Simulation summary

- Ti2Nb3CrN6 [No. 156], -1% [11-20] uniaxial strain: WC density of electronic states g(E) within roughly 0.4 eV on either side of the Fermi level 0.413 states/eV per atom, spin polarisation near the Fermi level -1.56 %, highest spin magnetic moment among all atomic sites 2.176 μB
- Ta3NbO10 [No. 6]: PBEsol shortest Nb–X distance (X in the first shell) 1.884 Å, first-shell Nb bond distance (max.) 2.219 Å
- MnFe2Ni [No. 99]: PBE lattice parameter a 2.469 Å, c-axis length 7.097 Å, mass density 8.646 g/cm³, ⟨d_NN⟩ 2.435 Å
- ZrSiC2 [P3m1], +2% biaxial strain in the (0001) plane, other dimensions held: PBEsol min. optical phonon freq. at Γ (imag. as negative) 48.97 cm^-1
- ErTlSe2 [No. 166]: PBEsol volume per atom 27.3 Å³ per atom
- Ga3AlAs4 [Pm], +1.5% shear strain between [001] and [100]: PBE ⟨d_NN⟩ 2.487 Å, shortest Ga–X distance (X in the first shell) 2.491 Å, first-shell Ga bond distance (max.) 2.506 Å
- Na3SbS4 [No. 217]: PBEsol+D3(BJ) average electron effective mass 0.72 m0
- InAlAsSb [No. 6]: revPBE+D3(BJ) ΔE_f -0.11 eV atom⁻¹
- NiCu3 [No. 25]: vdW-DF (remark: doubtful) average electron speed at the Fermi level 4.644 10⁵ m/s
- CsPbFBr2 [No. 123]: SevenNet-l3i5 (machine-learned potential) (remark: without LO-TO splitting) top zone-centre optical mode 159 cm^-1
- Ta2GeTe [No. 44], +3% biaxial strain in (010), no Poisson relaxation: CHGNet 0.3.0 (machine-learned potential) (remark: doubtful: it relaxed to a cell whose proportions differ from the given one's by over 8%) E_strained − E_unstrained 26.61 meV per atom, average in-plane stress (tensile positive) 6.683 GPa
- CoCu [P-6m2], -1% uniaxial strain along [11-20]: PBEsol computed band-gap energy 0.00 eV